Computed values

a single H adatom on Ni(111); RPBE; distance to the closest Ni atom at the transition state for the easiest surface hop 1.63 angstrom; saddle-point height over the outermost atom of the clean surface, lowest-energy hopping path 1.07 angstrom; Bader charge at the saddle point of the lowest-barrier hop -0.24 e; magnitude of the adatom's Hirshfeld spin moment at the transition state of the lowest-barrier hop 0.00 Bohr magnetons
a single Mo adatom on bare NiAl(110); r2SCAN+rVV10 (remark: functionals disagree on its spin); distance to the closest Ni atom at the transition state for the easiest surface hop 2.40 angstrom; saddle-point height over the outermost atom of the clean surface, lowest-energy hopping path 1.98 angstrom; Bader charge at the saddle point of the lowest-barrier hop 0.09 e; magnitude of the adatom's Hirshfeld spin moment at the transition state of the lowest-barrier hop 4.03 Bohr magnetons